Co₄Pt in I4/m by WC → DOS near E_F (about ±0.4 eV) 1.180 states/eV per atom, spin polarisation in the vicinity of the Fermi level -59.14 %, highest spin moment of any atom 1.739 μB
ordered Ta₅Mo₀.₅W₀.₅ in C2/m, biaxial ε_∥ = +0.75%, (001) plane by r²SCAN+D3(BJ)-ATM → DOS near E_F (about ±0.4 eV) 1.098 states/eV per atom
ZrTa₂Rh₉ in P-3m1 by WC → DOS near E_F (about ±0.4 eV) 0.700 states/eV per atom
Ti₃AsN₂ in P6₃/mmc by r2SCAN → DOS near E_F (about ±0.4 eV) 0.503 states/eV per atom